DFT results

Crystal & Symmetry & System & Functional & Result \\
\hline
EuCrBC & Pmmn & - & PBE+U & lattice constant a 3.379 angstrom; length of lattice vector b 11.04 angstrom; lattice parameter c 5.793 angstrom \\
HgCd$_{2}$S$_{2}$Se & P3m1 & +4.5% [0001]/[11$\bar{2}$0] shear strain & PBEsol & E$_{strained}$ − E$_{unstrained}$ 2.254 meV atom⁻¹; shear component of the stress tensor 0.617 GPa \\